compound; case; theory; remark; quadrupole coupling C_Q of ¹¹⁵In [MHz]
amorphous-phase InGaZnO4; In atom (bonded to 5 O at 2.05 to 2.20 Å), defect-free quenched configuration #5; HSE06 on r2SCAN geometries; "such values missed their lab check, which had only other elements; a learned potential made the glass"; -109